1. the gas-phase ligand exchange GaH(C2H5)2 + AlH3 → GaH2(C2H5) + AlH2(C2H5): ωB97X-D3(BJ) Ga–C bond distance (reacting bond, first reactant) 1.97 Å, Mayer bond order (MBO) of the reactive Ga–C bond in the first reactant 1.01, atomic charge of Ga in the first reactant from Hirshfeld population analysis 0.46 e, Al–H bond length (reacting bond, second reactant) 1.59 Å, Mayer bond order in reactant 2 of the Al–H bond involved in the reaction 0.95, net atomic charge of Al in the second reactant from Hirshfeld analysis 0.49 e
2. exit-channel complex of the gas-phase GaH(C2H5)2 + BH3 → GaH2(C2H5) + BH2CH2CH3 ligand exchange, singlet: ωB97X-D3(BJ) Ga–C distance (bond broken in the reaction) 3.40 Å, Mayer bond order of the reaction's scissile Ga–C bond 0.00, B–H distance (bond broken in the reaction) 1.31 Å, Mayer bond order of the reaction's scissile B–H bond 0.52, Ga–H distance (bond formed in the reaction) 1.77 Å, gallium-hydrogen bond order from Mayer analysis for the bond that the reaction forms 0.43
3. saddle point for the gas-phase GaH(CH3)2 + H2 → GaH2(CH3) + CH4 protonolysis reaction, singlet path: ωB97X-D3(BJ) d(Ga–C) of the breaking bond 2.19 Å, Mayer bond index of the breaking Ga···C bond 0.60, length of the breaking H–H bond 1.07 Å, Mayer bond order of the scissile H–H bond 0.39, r_Ga–H (forming bond) 1.77 Å, forming-bond Ga-H Mayer BO 0.47
4. saddle point for the gas-phase Ga(CH3)F2 + HF → GaF3 + CH4 protonolysis reaction, singlet path: ωB97X-D3(BJ) d(Ga–C) of the breaking bond 2.09 Å, Mayer bond index of the breaking Ga···C bond 0.70, d(H–F) of the breaking bond 1.19 Å, Mayer bond index of the breaking H···F bond 0.40, r_Ga–F (forming bond) 1.95 Å, forming-bond Ga-F Mayer BO 0.53